## TlCuCd2Sb2S6 in I-42m
hybrid DFT (HSE06) results
calculated least direct gap: 2.25 eV

## Cd2SnGe2Te3Se2 in P3m1
r²SCANh results
calculated least direct gap: 1.38 eV
density: 5.84 g/cm³

## AgCuB2S4 in I-4
hybrid DFT (HSE06) results
calculated least direct gap: 3.05 eV
density: 4.39 g/cm³

## Cu2MgTiS4 in P-42m
hybrid DFT (HSE06) results
calculated least direct gap: 2.68 eV

## ReAlSi in P4/nmm
hybrid DFT (HSE06) results
calculated least direct gap: 1.67 eV
density: 9.95 g/cm³
energy above competing phases: -131 meV/atom

## Ag2HfO3 in R3c
hybrid DFT (HSE06) results
calculated least direct gap: 2.59 eV

## Y2NbN3 in P63/mmc
hybrid DFT (HSE06) results
calculated least direct gap: 1.34 eV

## VIrGe in F-43m
r²SCAN+rVV10 results
calculated least direct gap: 1.36 eV

## CaScGaO4 in Pnma
hybrid DFT (HSE06) results
calculated least direct gap: 5.45 eV
density: 4.73 g/cm³
energy above competing phases: 40 meV/atom

## Bi6MoO12 in R-3
hybrid DFT (HSE06) results
calculated least direct gap: 2.98 eV

## CaSnSe2 in I41/amd
r²SCANh results
calculated least direct gap: 1.11 eV
density: 4.89 g/cm³
energy above competing phases: 47 meV/atom

## BaSnN2 in R-3m
hybrid DFT (HSE06) results
calculated least direct gap: 1.96 eV

## GeNb2Te4 in P-1
hybrid DFT (HSE06) results
calculated least direct gap: 0.49 eV

## ScAlTeO6 in P312
hybrid DFT (HSE06) results
calculated least direct gap: 5.42 eV
calculated band gap with spin-orbit coupling: 5.31 eV
density: 5.06 g/cm³
energy above competing phases: 19 meV/atom

## PbHfSe3 in Pnma
hybrid DFT (HSE06) results
calculated least direct gap: 1.57 eV

## orthorhombic potassium aluminate
hybrid DFT (HSE06) results
calculated least direct gap: 5.97 eV

## copper(III) oxide in Fdd2
hybrid DFT (HSE06) results
calculated least direct gap: 1.55 eV

## PbZnO2 in Cmcm
hybrid DFT (HSE06) results
calculated least direct gap: 3.50 eV
density: 7.54 g/cm³
energy above competing phases: 74 meV/atom

## In2Al3BiSb4 in R3m
HSE06+D3 results
calculated least direct gap: 1.04 eV
energy above competing phases: 42 meV/atom

## Ba4YBi2TaO12 in Cm
hybrid DFT (HSE06) results
calculated least direct gap: 2.51 eV

## FeAl3N4 in P63mc
DFT (PBEsol) results
calculated least direct gap: 0.88 eV

## La5V2O12 in C2
r²SCAN+U results
calculated least direct gap: 1.57 eV

## Tl2TaNbO6 in R3
hybrid DFT (HSE06) results
calculated least direct gap: 4.37 eV
calculated band gap with spin-orbit coupling: 3.67 eV
density: 6.30 g/cm³
energy above competing phases: -6 meV/atom

## Y3AlTe6 in Cmc21
hybrid DFT (HSE06) results
calculated least direct gap: 1.71 eV